DFT results

amorphous MoO3 with 4.1 OH per nm² (a model of molybdenum's native oxide), reaction Ru(tmm)(CO)3 → Ru(tmm)(CO)2* + CO (Ru(tmm)(CO)3 = tricarbonyl(trimethylenemethane)ruthenium) at a full inhibitor layer of 3-hexyne (bound by hexyne + H* → C6H11*; 2.7 per nm²), 1.46 nm² cell / HSE06-D3(BJ)//r2SCAN+rVV10 (remark: not checked against measurements; an unconfirmed saddle; one patch of a glass that a learned potential made) / apparent activation energy relative to the separated reactants: 1.57 eV / reaction barrier from the adsorbed state: 2.13 eV / change in transition-state energy due to the inhibitor (inhibited − uninhibited, most favorable site on each): 0.25 eV
V_O near the interface of Al2O3 with cation-terminated In0.5Ga0.5As(001), 5.8 Å into the amorphous Al2O3 from interface 2, the lower cation-terminated (001) face of In0.5Ga0.5As against Al2O3, at a site bonded to 3 Al / DFT-HSE06 (remark: one site in one model; this method missed its lab check) / isotropic Al-27 hyperfine coupling constant of the atom with the largest spin density, charge state +1: 443.5 MHz
gas-phase dissociative electron attachment e⁻ + TaF4(NHMe) → TaF3(NHMe)⁻ + F / PBE0-D3(BJ)//ωB97X-D3(BJ) (remark: not checked against measurements) / 0 K thermochemical threshold energy: 4.88 eV
bare Mo(110), inhibitor layer of benzaldehyde (bound by benzaldehyde → C7H5O* + ½ H2), 1.54 nm² cell / rev-vdW-DF2//r2SCAN+rVV10 (remark: r2SCAN+rVV10 missed its lab check on layers' densities and losses) / differential adsorption reaction energy per molecule, 0 → 0.7 molecules/nm² (negative = exothermic): -3.75 eV / differential adsorption reaction energy per molecule, 0.7 → 1.3 molecules/nm² (negative = exothermic): -3.57 eV / differential adsorption reaction energy per molecule, 1.3 → 2 molecules/nm² (negative = exothermic): -3.35 eV / differential adsorption reaction energy per molecule, 2 → 2.6 molecules/nm² (negative = exothermic): -1.67 eV
zinc blende AlN with Cr on 25% of the cation sites, stress-free, one quasi-random Al36Cr12N48 cell / DFT (LDA) (remark: not checked against measurements; an electronic state is unsure) / a-axis lattice parameter: 4.348 angstrom
bare TiN(100) vs. amorphous SiO2 (4.1 OH nm⁻²), initial uptake of (1-ethyl-1,4-cyclohexadiene)(ethylbenzene)ruthenium after the inhibitor acetic acid (100 Pa; a full layer wherever it stays), precursor at 10 Pa / transition-state theory on r2SCAN+rVV10 (no better than guessing on published processes) (remark: this method missed its lab check on sticking probabilities; first steps on ideal surfaces, not a film's selectivity; one patch of a glass that a learned potential made; the reference surface relaxed to a lower form; the slab has a lower form; this approach missed its lab check on selectivity; uptake on SiO2 is rough; uptake on TiN(100) may be too low) / log10 of the uptake rate ratio, TiN(100) versus SiO2, 150 °C: -29.5 / log10 of the uptake rate ratio, TiN(100) versus SiO2, 250 °C: -24.7
gaseous WOCl, name: chlorooxotungsten / ωB97M-V//ωB97X-D3(BJ) / cation energy change on optimisation from the neutral molecule's geometry: -0.58 eV
free pair of neutral yttrium and mercury atoms, lowest electronic state found, head-on collision, by centre-of-mass energy / scalar-relativistic ωB97M-V (remark: not checked against measurements) / minimum interatomic separation R_min in a collision at 1 eV: 2.450 angstrom / minimum interatomic separation R_min in a collision at 3 eV: 2.188 angstrom / minimum interatomic separation R_min in a collision at 10 eV: 1.851 angstrom / minimum interatomic separation R_min in a collision at 30 eV: 1.541 angstrom / minimum interatomic separation R_min in a collision at 100 eV: 1.229 angstrom / minimum interatomic separation R_min in a collision at 300 eV: 0.974 angstrom
an isolated pair of neutral H and Bi atoms, lowest electronic state found, relative to the separate atoms / scalar-relativistic r2SCAN (remark: not checked against measurements; lacks spin-orbit coupling, which matters here) / two-body interaction energy at 1.1 Å separation: 6.380 eV / two-body interaction energy at 1.2 Å separation: 2.908 eV / two-body interaction energy at 1.3 Å separation: 0.657 eV / two-body interaction energy at 1.4 Å separation: -0.772 eV / two-body interaction energy at 1.5 Å separation: -1.643 eV
otherwise clean Si(001)-2×1, with one C atom in the nearest like top site that isn't bonded to the site, reaction Cl* + H* → HCl(g) (recombinative desorption) at the two atoms of one dimer (Si-Cl and Si-H), 2.36 nm² cell / RPBE//r2SCAN+rVV10 (remark: not checked against measurements) / reaction energy to the separated products: 2.37 eV
F-intercalated hcp Ru(0001) / hcp Ru(0001) junction at 7 F atoms per nm², listed from the bottom up, close-packed rows parallel / r2SCAN + Landauer transport (remark: this method missed its lab check on sharp joins of pure metals; an idealized interface) / specific resistance: 0.653 fΩ m² / R̄: 52.6 % / G/A (Landauer): 0.8049 ×10¹⁵ S/m²
tetragonal perovskite BaO3Ti, silicon replacing titanium (Si(Ti)) / DFT-HSE06 (remark: the perfect host is probably unstable at 0 K) / lowest value of q among the stable charge states: 0.00 e